{"formula": "Si4TaTi2V", "sg": "Pmm2, orthorhombic", "case": "pressurized to 12 GPa", "xc": "LAK", "density of states within about 0.2 eV of the Fermi energy [states/eV per atom]": 0.467}
{"formula": "ordered Mg0.75Zn0.25O", "sg": "Cm, monoclinic", "xc": "GGA-PBE", "V/N [Å^3/atom]": 12.2}
{"formula": "Hf5TiN6", "sg": "P4/mmm", "xc": "GGA-PBEsol", "enthalpy of formation [eV per atom]": -1.96}
{"formula": "GeSiW", "sg": "I4mm, tetragonal", "case": "(001) biaxial strain, ε∥ = -3%, ε⊥ = 0", "xc": "GGA-PBEsol", "calculated band gap Eg [eV]": 0.00}